At the r²SCAN+rVV10//rev-vdW-DF2 level, NBN/Ir(211) (remark: the same calculation in rev-vdW-DF2 missed its lab check) shows a formation energy (against NH3(g), BH3(g) and H2(g)) of -0.76 eV.
According to RPBE//rev-vdW-DF2, SiHBr2/C54-TiSi2(111) (Si-terminated) (remark: the same calculation in rev-vdW-DF2 missed its lab check) has a formation energy (against HBr(g), SiH4(g) and H2(g)) of -1.47 eV.
At the optB88-vdW//rev-vdW-DF2 level, CH2C(C)CH/Mo(111) (remark: the same calculation in rev-vdW-DF2 missed its lab check) shows a formation energy (against CH4(g) and H2(g)) of 3.18 eV.
According to DFT-HSE06, substitutional N on the O site in amorphous Ga-Zn-O (Ga:Zn = 1:5) (site average, E_F at the conduction-band edge, referenced to ½N2 and ½O2) (remark: a learned potential made the glass; not checked against measurements, and a related check on crystals missed; a single hole may be bound too weakly) has a formation energy (charge 0) of 4.58 eV.
According to rev-vdW-DF2, Co(CO)2(NO)/Co(0001) (remark: this method missed its lab check; some starts fell apart, so it may be short-lived) has a formation energy (against Co(s), CH4(g), H2O(g), NH3(g) and H2(g)) of 4.65 eV.
At the optB88-vdW//rev-vdW-DF2 level, CH3CHCHC/Ru(10-11) (remark: the same calculation in rev-vdW-DF2 missed its lab check) shows a formation energy (against CH4(g) and H2(g)) of 2.37 eV.
According to DD-PBE0, substitutional N on the O site in amorphous Ga-Zn-O (Ga:Zn = 2:1) (on a threefold O site with Ga neighbors at 1.84, 1.86 and 1.89 Å in the pristine host, Fermi energy at the conduction band edge, with respect to ½N2 and ½O2) (remark: a learned potential made the glass; not checked against measurements, and a related check on crystals missed; a single hole may be bound too weakly; one site in one model) has a formation energy (charge 0) of 4.56 eV.
At the HISS level, F on O's site in amorphous InGaZnO4 (cooled at 3 K/ps) (at an O site originally bonded to Zn at 2.02 Å, In at 2.07 Å, Zn at 2.10 Å, In at 2.12 Å, Fermi level at the conduction band minimum, against ½F2 and ½O2) (remark: a learned potential made the glass; not checked against measurements; one site in one model) shows a formation energy (charge +1) of -0.63 eV.
According to RPBE//rev-vdW-DF2, Rh(CO)3* on O-precovered Rh(111), 4.0 O nm⁻² (1.01 nm² of surface per periodic cell) (remark: the same calculation in rev-vdW-DF2 missed its lab check on clean surfaces; the layer rearranges into a higher form than its reference, and a lower one may exist; the search may have missed a lower arrangement of the layer) has a formation energy (against Rh(s), CH4(g), H2O(g) and H2(g)) of 5.36 eV and a change in adsorption energy from the clean surface (positive if weaker) of 0.67 eV.
At the rev-vdW-DF2 level, Al3Sc(111) slab, Al/Sc-terminated, with adsorbed atomic Si (remark: this method missed its lab check) shows a formation energy (against SiH4(g) and H2(g)) of -0.38 eV.
At the rev-vdW-DF2 level, SiICH3 adsorbed on Si-terminated hexagonal MoSi2(10-11) (remark: this method missed its lab check) shows a formation energy (against CH4(g), SiH4(g), HI(g) and H2(g)) of -1.72 eV.
At the DFT-r2SCAN level, a neutral N vacancy (VN) in hexagonal NbN (space group No. 187) (remark: not checked against measurements) shows a formation energy (against N2) of 4.62 eV.